When F<sub>i</sub> diffusion in hexagonal lanthanum oxide (path: the lowest for long-range travel within one plane, charge -1) is calculated with r²SCAN (remark: not checked against measurements), the lowest eigenvalue of the saddle-point elastic dipole tensor relative to the orientation-averaged ground state (positive for lattice expansion) is 5.0 eV, the ΔP<sub>2</sub> (ΔP<sub>1</sub> ≤ ΔP<sub>2</sub> ≤ ΔP<sub>3</sub>), principal values of the saddle-point elastic dipole minus the orientation-averaged ground-state dipole, positive = expansive is 10.7 eV and the largest principal value of the saddle-point elastic dipole tensor relative to the orientationally averaged ground-state dipole tensor (positive for lattice expansion) is 20.3 eV.
We ran HSE06 on r²SCAN+rVV10 geometries on perovskite-type SrHfO<sub>3</sub> with 1 Sr on the Hf sublattice and 1 vacancy on the O sublattice per 8 formula units (lowest-energy config. found, stress σ = 0, s.g. P1) (remark: not checked against measurements) and found that its calculated bandgap is 3.98 eV.
When the Sn<sub>P</sub> defect in InP (indium phosphide) (charge -1, defect conc. 1E20 cm-3, w/o free-carrier scattering) is calculated with r²SCAN + T-matrix and Boltzmann transport (remark: this method missed its lab check on dopants that give free carriers), the mean phonon-defect scattering rate τ⁻¹ at 0.5 THz from the mass perturbation V<sub>M</sub> alone is 0.031 ns⁻¹, the mean phonon-defect scattering rate τ⁻¹ at 1 THz from the mass perturbation V<sub>M</sub> alone is 0.82 ns⁻¹, the mean phonon-defect scattering rate τ⁻¹ at 1.5 THz from the mass perturbation V<sub>M</sub> alone is 13 ns⁻¹, the mean phonon-defect scattering rate τ⁻¹ at 2 THz from the mass perturbation V<sub>M</sub> alone is 16 ns⁻¹ and the mean phonon-defect scattering rate τ⁻¹ at 3 THz from the mass perturbation V<sub>M</sub> alone is 7.1 ns⁻¹.
When a Zn atom (bonded to 4 O; 3.29 Å from the defect) at an O vacancy holding one H (charge +1; as H on metal; the missing O was bonded to 1 Ga and 3 Zn; nearest metals Ga at 1.7 Å, Zn at 2.1 Å, Zn at 2.4 Å, Zn at 2.8 Å and Zn at 3.3 Å) in amorphous In-Ga-Zn-O (In:Ga:Zn = 1:3:6) is calculated with HSE06 on r²SCAN geometries (remark: such values missed their lab check; a learned potential made the glass), the zinc-67 quadrupolar coupling C_Q is 35.0 MHz.